Computed values

Crystal & Case & Functional & Remark & Result \\
\hline
aqueous-phase OH⁻ + Ge(OGeH$_3$)$_2$(GeH$_3$)-GeH$_3$ step cleaving the Ge-Ge bond (cluster representation of germanium with native oxide) & associative pathway, 3 additional explicit waters, etchant concentration 1 mol/L & LC-ωPBE-D3(BJ)/SMD//B3LYP-D4 & this method missed its lab check; the change with temperature is unreliable; ωB97M-V's barriers for Ge and SiGe are far above those from measured etch rates & log10 of the per-bond transition state theory rate in s⁻¹ at 80 °C in 1 M etchant -1.0 \\
the aqueous oxidation of the Si-Ge bond of Si(GeH3)(OH)2-GeH3 (a cluster model of SiGe) by HO2⁻ & 4 further explicit waters, etchant at 1 mol/L, multistep oxidation & ωB97M-V/C-PCM//B3LYP-D4 & this method missed its lab check; the change with temperature is unreliable; ωB97M-V's barriers for Ge and SiGe are far above those from measured etch rates & log10 of the per-bond transition state theory rate in s⁻¹ at 80 °C in 1 M etchant 7.4 \\
the aqueous cleavage of the Si-O bond of Si(OH)3-OAl(OH)2(H2O) (a cluster model of a silicate of Al) by H3PO4 & 3 further explicit waters, etchant at 1 mol/L, associative path & ωB97M-V/SMD//B3LYP-D4 & this method missed its lab check; the metal has fewer neighbors than in many solids, so may react far more easily than its film; the metal may hold too few waters; forms with a further bridge, which can be much lower, were left out & log10 of the per-bond transition state theory rate in s⁻¹ at 25 °C in 1 M etchant 1.9 \\
Si-H cleavage by NH$_2$O⁻(aq) in SiF$_3$-H & associative pathway, 3 additional explicit waters, etchant concentration 1 mol/L & LC-ωPBE-D3(BJ)/SMD//B3LYP-D4 & this method missed its lab check; the change with temperature is unreliable & log10 of the per-bond transition state theory rate in s⁻¹ at 80 °C in 1 M etchant 5.8 \\
acid hydrolysis of the Si–Ge bond in the SiGe cluster model SiH(GeH$_3$)$_2$-GeH$_3$ by aqueous H$_3$O⁺ & 3 additional explicit water molecules, 1 M etchant, direct pathway without adduct formation & r2SCAN-D4/SMD//B3LYP-D4 & this method missed its lab check; the change with temperature is unreliable; probably too high, as the hydronium must stay beside the bond; ωB97M-V's barriers for Ge and SiGe are far above those from measured etch rates & log10 of the per-bond transition state theory rate in s⁻¹ at 80 °C in 1 M etchant -13.3; log10 of the per-bond transition state theory rate in s⁻¹ at 160 °C in 1 M etchant -10.4 \\
the aqueous oxidation of the Si-Si bond of SiH3-SiH3 (a cluster model of silicon) by HO2⁻ & 4 further explicit waters, etchant at 1 mol/L, multistep oxidation & ωB97M-V/C-PCM//B3LYP-D4 & this method missed its lab check; the change with temperature is unreliable & log10 of the per-bond transition state theory rate in s⁻¹ at 80 °C in 1 M etchant 4.1 \\
neutral Ti–O bond hydrolysis in Ti(OH)$_3$–OTi(OH)$_3$ (TiO$_2$ cluster model) in water & pure-water hydrolysis, 2 explicit water molecules added & ωB97M-V/C-PCM//B3LYP-D4 & this method missed its lab check; the change with temperature is unreliable; the metal has fewer neighbors than in many solids, so may react far more easily than its film; the metal may hold too few waters; ωB97M-V's barriers on metals are below measured ones; forms with a further bridge, which can be much lower, were left out & log10 of the reaction rate per bond in 1/s from the Eyring equation for pure water at 80 °C 6.6; log10 of the reaction rate per bond in 1/s from the Eyring equation for pure water at 160 °C 6.0 \\
the aqueous oxidation of the Ge-Ge bond of Ge(GeH3)2(OH)-GeH3 (a cluster model of germanium) by H2O2 with HCl & 3 further explicit waters, etchant at 1 mol/L, its parts already together, one-step oxidation & LC-ωPBE-D3(BJ)/SMD//B3LYP-D4 & this method missed its lab check; the change with temperature is unreliable; ωB97M-V's barriers for Ge and SiGe are far above those from measured etch rates & base-10 logarithm of the per-bond Eyring rate in s⁻¹ at 80 °C and a pre-associated etchant concentration of 1 mol L⁻¹ -10.0 \\
Ti–O bond cleavage in Ti(OH)$_3$-OTi(OH)$_3$ (a cluster model of TiO$_2$) by HF in aqueous solution & 1 M etchant, no further explicit water, pathway beginning with the metal binding the incoming group & PBE0-D3(BJ)/SMD//B3LYP-D4 & this method missed its lab check; the change with temperature is unreliable; the metal has fewer neighbors than in many solids, so may react far more easily than its film; the metal may hold too few waters; ωB97M-V's barriers on metals are below measured ones; forms with a further bridge, which can be much lower, were left out & log10 of the per-bond transition state theory rate in s⁻¹ at 80 °C in 1 M etchant 3.7 \\
Si–C bond breaking by OH⁻ ions in aqueous solution for SiF$_3$–CH$_2$OH, a cluster model of an unexposed or plasma-treated low-k dielectric film & associative pathway, 3 additional explicit waters, etchant concentration 1 mol/L & r2SCAN-D4/SMD//B3LYP-D4 & this method missed its lab check; the change with temperature is unreliable & log10 of the per-bond transition state theory rate in s⁻¹ at 80 °C in 1 M etchant -5.7 \\
joint attack of aqueous HF and H$_3$O⁺ on cluster-modeled low-k organosilicate (Si(OH)$_2$F-CH$_3$) with Si-C bond rupture & with 3 extra water molecules treated explicitly, 1 mol L⁻¹ preassembled etchant, via an associative pathway & ωB97M-V/C-PCM//B3LYP-D4 & this method missed its lab check; the change with temperature is unreliable & base-10 logarithm of the per-bond Eyring rate in s⁻¹ at 80 °C and a pre-associated etchant concentration of 1 mol L⁻¹ -11.9 \\
MoO$_2$(OH)-OMoO$_2$OH + HF$_2$⁻ + NH$_4$⁺ reaction (aqueous, Mo-O cleavage, MoO$_3$ cluster model) & 3 extra explicit H2O, [preassociated etchant] = 1 M, via initial coordination of the entering group to the metal & r2SCAN-D4/SMD//B3LYP-D4 & this method missed its lab check; the change with temperature is unreliable; a lower path may exist; the metal has fewer neighbors than in many solids, so may react far more easily than its film; the metal may hold too few waters; ωB97M-V's barriers on metals are below measured ones; forms with a further bridge, which can be much lower, were left out & base-10 logarithm of the per-bond Eyring rate in s⁻¹ at 80 °C and a pre-associated etchant concentration of 1 mol L⁻¹ 8.6 \\
aqueous Si-O bond rupture in the Si(NH$_2$)(OH)$_2$-OSiH$_3$ cluster model of Si oxynitride with H$_2$PO$_4$⁻ as the etching species & associative pathway, 3 additional explicit waters, etchant concentration 1 mol/L & PBE0-D3(BJ)/SMD//B3LYP-D4 & this method missed its lab check; the change with temperature is unreliable; probably overstates the barrier, as another protonated group would leave first & log10 of the per-bond transition state theory rate in s⁻¹ at 80 °C in 1 M etchant 2.0; log10 of the per-bond transition state theory rate in s⁻¹ at 160 °C in 1 M etchant 3.9 \\
the aqueous cleavage of the Si-O bond of SiF3-OSiH3 (a cluster model of SiO2) by HF & 2 further explicit waters, etchant at 1 mol/L, associative path & LC-ωPBE-D3(BJ)/SMD//B3LYP-D4 & this method missed its lab check; the change with temperature is unreliable & log10 of the per-bond transition state theory rate in s⁻¹ at 80 °C in 1 M etchant 3.9 \\
acid hydrolysis of the Al–Sb bond in the AlSb cluster model Al(OH)$_2$(H$_2$O)-SbH$_2$ by aqueous H$_3$O⁺ & microsolvated by 3 additional H2O, c(etchant) = 1 mol/L, bond hydrolysis & LC-ωPBE-D3(BJ)/SMD//B3LYP-D4 & this method missed its lab check; the change with temperature is unreliable; the metal has fewer neighbors than in many solids, so may react far more easily than its film; the metal may hold too few waters; ωB97M-V's barriers on metals are below measured ones & log10 of the per-bond transition state theory rate in s⁻¹ at 80 °C in 1 M etchant 7.2; log10 of the per-bond transition state theory rate in s⁻¹ at 160 °C in 1 M etchant 6.3 \\
Si-O cleavage by aqueous HO$_2$⁻ (O-O bond preserved) in a Si(OSiH$_3$)$_3$-OH cluster representing SiO$_2$ & associative pathway, 3 additional explicit waters, etchant concentration 1 mol/L & ωB97M-V/C-PCM//B3LYP-D4 & this method missed its lab check; the change with temperature is unreliable & log10 of the per-bond transition state theory rate in s⁻¹ at 80 °C in 1 M etchant 2.4 \\
aqueous oxidation of the Si-Si bond of SiF3-SiF3 (a cluster model of silicon) by peracetic acid & explicit solvation by 3 extra waters, 1 molar etchant, oxidation in more than one elementary step & r2SCAN-D4/SMD//B3LYP-D4 & this method missed its lab check; the change with temperature is unreliable & log10 of the per-bond transition state theory rate in s⁻¹ at 80 °C in 1 M etchant 9.9 \\
neutral hydrolysis in water of the Si–C linkage in SiF$_3$–CH$_2$F (cluster model of a low-k film as made or after plasma exposure) & 3 additional explicit water molecules, pure water, associative mechanism & DLPNO-CCSD(T)/CBS//B3LYP-D4 plus ωB97M-V/SMD solvation & this method missed its lab check; the change with temperature is unreliable & log10 of the reaction rate per bond in 1/s from the Eyring equation for pure water at 80 °C -10.0; log10 of the reaction rate per bond in 1/s from the Eyring equation for pure water at 160 °C -7.3 \\
Si(CH$_2$NH$_2$)(OH)$_2$-OSiH$_3$ + HF + H$_3$O⁺ Si-O bond-cleavage step in water, on a cluster model of a low-κ film or silane monolayer & with 3 extra water molecules treated explicitly, 1 mol L⁻¹ preassembled etchant, via an associative pathway & r2SCAN-D4/SMD//B3LYP-D4 & this method missed its lab check; the change with temperature is unreliable & base-10 logarithm of the per-bond Eyring rate in s⁻¹ at 80 °C and a pre-associated etchant concentration of 1 mol L⁻¹ 9.4 \\
the aqueous cleavage of the Si-H bond of SiH-H on an edge of a ten-atom cage cut from silicon and capped with H, as on a (100) face (a cluster model of silicon) by HF2⁻ & 3 further explicit waters, etchant at 1 mol/L, associative path & ωB97M-V/C-PCM//B3LYP-D4 & this method missed its lab check; the change with temperature is unreliable & log10 of the per-bond transition state theory rate in s⁻¹ at 80 °C in 1 M etchant -3.0 \\
cleavage of the Hf-O bond in HfF$_3$-OSi(OH)$_3$ (a model cluster for Hf silicate) by aqueous HCl & 3 extra explicit H2O, [preassociated etchant] = 1 M, via initial coordination of the entering group to the metal & r2SCAN-D4/SMD//B3LYP-D4 & this method missed its lab check; the change with temperature is unreliable; the metal has fewer neighbors than in many solids, so may react far more easily than its film; the metal may hold too few waters; ωB97M-V's barriers on metals are below measured ones; forms with a further bridge, which can be much lower, were left out & base-10 logarithm of the per-bond Eyring rate in s⁻¹ at 80 °C and a pre-associated etchant concentration of 1 mol L⁻¹ 6.5 \\
the aqueous cleavage of the Si-N bond of Si(OH)3-NHSi(OH)3 (a cluster model of silicon nitride) by HO2⁻ (keeping its O-O bond) & 3 further explicit waters, etchant at 1 mol/L, associative path & LC-ωPBE-D3(BJ)/SMD//B3LYP-D4 & this method missed its lab check; the change with temperature is unreliable; ωB97M-V's Si-N barriers are far below those from measured etch rates & log10 of the per-bond transition state theory rate in s⁻¹ at 80 °C in 1 M etchant 6.1 \\
breaking of the silicon-silicon bond in SiF$_3$-SiH$_2$OH (a molecular model of silicon) by the OH⁻ ion in water & associative pathway, 3 additional explicit waters, etchant concentration 1 mol/L & PBE0-D3(BJ)/SMD//B3LYP-D4 & this method missed its lab check; the change with temperature is unreliable & log10 of the per-bond transition state theory rate in s⁻¹ at 80 °C in 1 M etchant -2.7 \\
cleavage of the Ti-O bond in TiF$_3$-OSi(OH)$_3$ (a model cluster for Ti silicate) by aqueous HF & 3 added explicit waters, c(etchant) = 1 mol/L, via initial addition of the new group to the metal & r2SCAN-D4/SMD//B3LYP-D4 & this method missed its lab check; the change with temperature is unreliable; the metal has fewer neighbors than in many solids, so may react far more easily than its film; the metal may hold too few waters; ωB97M-V's barriers on metals are below measured ones; forms with a further bridge, which can be much lower, were left out & log10 of the per-bond transition state theory rate in s⁻¹ at 80 °C in 1 M etchant 7.3 \\